DFT results

polar Pca2₁ phase of ZrO2 with 6.25 cat.% Ge and 6.25 cat.% Ce, zero external stress, one Zr28Ge2Ce2O64 SQS supercell, one domain, index 1 for the long axis and 3 for the polar axis, pointing along P relative to fluorite
functional: LDA
remark: not checked against measurements
elastic tensor component C44: 66 GPa
elastic tensor component C55: 58 GPa
elastic tensor component C66: 95 GPa

ZrO2 (polar orthorhombic Pca2₁) doped with Sc on 12.5% of the cation sublattice and charge-balanced by vacancies on 3.12% of O sites, (001)-oriented film, ε = +2% (biaxial), one Zr28Sc4O62 special quasirandom structure, monodomain, x1 along the long cell axis, x3 along P referenced to fluorite
functional: LDA
remark: not checked against measurements
elastic tensor component C44: 64 GPa
elastic tensor component C55: 52 GPa
elastic tensor component C66: 77 GPa

polar orthorhombic (Pca21) Hf0.5Zr0.5O2 with Al on 3.12% of the cation sites and H on 1.56% of the anion sites, stress-free, one quasi-random Zr16Hf15AlO63H cell, single domain, axis 1 the long one and 3 along the polarization as counted from fluorite
functional: HSE06
remark: not checked against measurements
elastic tensor component C44: 93 GPa
elastic tensor component C55: 81 GPa
elastic tensor component C66: 123 GPa

polar Pca2₁ phase of HfO2 with 3.12 cat.% Mg and 3.12 cat.% Mo, zero external stress, one Hf30MgMoO64 SQS supercell, one domain, index 1 for the long axis and 3 for the polar axis, pointing along P relative to fluorite
functional: r2SCAN+rVV10
remark: not checked against measurements
elastic tensor component C44: 93 GPa
elastic tensor component C55: 92 GPa
elastic tensor component C66: 133 GPa

polar Pca2₁ phase of Hf0.5Zr0.5O2 with 3.12 cat.% Ca and 3.12 cat.% W, zero external stress, one Hf15Zr15CaWO64 SQS supercell, one domain, index 1 for the long axis and 3 for the polar axis, pointing along P relative to fluorite
functional: LDA
remark: not checked against measurements
elastic tensor component C44: 88 GPa
elastic tensor component C55: 93 GPa
elastic tensor component C66: 132 GPa

Y/H co-substituted polar orthorhombic Hf0.5Zr0.5O2, Y at 6.25% of the cation sublattice and H at 3.12% of the anion sublattice, zero external stress, one Hf15Zr15Y2O62H2 SQS supercell, one domain, index 1 for the long axis and 3 for the polar axis, pointing along P relative to fluorite
functional: r2SCAN+rVV10
remark: not checked against measurements
elastic tensor component C44: 89 GPa
elastic tensor component C55: 87 GPa
elastic tensor component C66: 124 GPa

Hf0.25Zr0.75O2 (polar orthorhombic Pca2₁) doped with La on 6.25% of the cation sublattice and charge-balanced by vacancies on 1.56% of O sites, zero external stress, one Zr23Hf7La2O63 SQS supercell, one domain, index 1 for the long axis and 3 for the polar axis, pointing along P relative to fluorite
functional: r2SCAN+rVV10
remark: not checked against measurements
elastic tensor component C44: 84 GPa
elastic tensor component C55: 79 GPa
elastic tensor component C66: 111 GPa

polar Pca2₁ phase of ZrO2 with 6.25 cat.% Sr and 6.25 cat.% W, zero external stress, one Zr28Sr2W2O64 SQS supercell, one domain, index 1 for the long axis and 3 for the polar axis, pointing along P relative to fluorite
functional: r2SCAN+rVV10
remark: not checked against measurements
elastic tensor component C44: 78 GPa
elastic tensor component C55: 74 GPa
elastic tensor component C66: 109 GPa